First-principles data

At the hybrid DFT (HSE06) level, YHfGe in P4/nmm shows a density of electronic states g(E) within roughly 0.2 eV on either side of the Fermi level of 0.531 states/eV per atom, a Hill shear modulus of 54.03 GPa, an aggregate Young's modulus Y (VRH) of 135.7 GPa, a single-crystal elastic constant C11 of 157.5 GPa, a single-crystal elastic constant C12 of 79.10 GPa and a single-crystal elastic constant C13 of 44.34 GPa.
According to HSE06+D3, LaHCl2 in R3m has an atomic volume of 23.2 Å^3/atom.
According to DFT (r2SCAN), SrCaSc2As2O2 in Pm has a calculated density of 3.819 g/cm3, an average nearest-neighbor distance ⟨dNN⟩ of 2.318 Å, a unit-cell parameter a of 6.162 Å, a lattice parameter b of 4.102 Å, a c of 6.871 Å and a conventional unit-cell parameter β of 90.00 °.
At the evGW0@r²SCAN level, Cs2SnHgBr6 in R-3 (+3.6% equibiaxial strain in (0001), other strain components zero) shows a calculated min. direct gap of 2.231 eV.
According to DFT (r2SCAN), Li2InAlSe3S in P1 has a calculated density of 3.701 g/cm3, an average nearest-neighbor distance ⟨dNN⟩ of 2.389 Å, a unit-cell parameter a of 5.830 Å, a lattice parameter b of 5.887 Å, a c of 6.897 Å and an average distance d_avg from Se to the 4 nearest atoms of 2.525 Å.
At the PET-OMAD-S (machine-learned potential) level, Sn8PbSi in I-4 (at the lattice parameters of Sn8GeSi) shows a wavenumber of the lowest-lying optical phonon at the Brillouin zone centre (negative if imaginary) of 36.75 cm⁻¹.
According to hybrid DFT (HSE06), VTaGe4 in C2/m (under 20 GPa) has a calculated bandgap of 0.00 eV.
At the PET-OMAD-S (machine-learned potential) level, V3Mo in Immm shows a formation energy from the elements of -0.09 eV/atom.
At the DFT (r2SCAN) level, Al3Ga2As5 in Imm2 shows a unit-cell parameter a of 4.016 Å, a lattice parameter b of 20.07 Å, a c of 5.668 Å, a calculated density of 4.326 g/cm3, an average nearest-neighbor distance ⟨dNN⟩ of 2.456 Å and an average distance d_avg from Al to the 4 nearest atoms of 2.456 Å.
According to DFT-PBEsol, W2Ta2Si7Ge in I4mm has a bulk modulus K of 208 GPa.
At the rev-vdW-DF2 level, CdTa3B8 in P6/mmm shows a density of electronic states g(E) within roughly 0.4 eV on either side of the Fermi level of 0.266 states/eV per atom.
At the HISS level, Si7Ge9 in P3m1 ([0001] axis strained uniaxially by +1.6%) shows a calculated min. direct gap of 1.424 eV, an E(ε) − E(0) of 3.489 meV atom⁻¹ and a σ (uniaxial, tension positive) of 3.265 GPa.
At the hybrid DFT (HSE06) level, Ga4AlBN6 in R3 (under 2 GPa) shows a unit-cell parameter a of 5.297 Å, a c of 14.88 Å, a calculated density of 5.521 g/cm3, an average nearest-neighbor distance ⟨dNN⟩ of 1.773 Å, a shortest center-to-vertex distance in the Ga coordination polyhedron of 1.871 Å and a longest Ga–X distance (X = first-shell neighbor) of 1.979 Å.
At the PBEsol+DMFT level, CaMnRhP2 in I-4m2 ([100] axis strained uniaxially by -0.5%) shows a calculated bandgap of 0.00 eV.
At the hybrid DFT (HSE06) level, Ag2BiSbSe4 in P2/m shows a mean Ag-site bond distance (CN = 6) of 2.888 Å.
At the hybrid DFT (HSE06) level, Ag6AsPS8 in Pm (-2.4% uniaxial strain along [100], other dimensions held) shows a calculated min. direct gap of 1.887 eV, an E(ε) − E(0) of 3.310 meV atom⁻¹ and a σ (uniaxial, tension positive) of -1.940 GPa.